DFT results

## trigonal TiSi₃TaC₅ [P3m1], Liᵢ×, periodic cell with 40 atoms
SOGGA11 results
electronic density of states near the Fermi level (within about 0.4 eV): 0.198 states/eV per atom

## orthorhombic CoGaGe [Pnma]
r2SCAN results
electronic density of states near the Fermi level (within about 0.4 eV): 0.558 states/eV per atom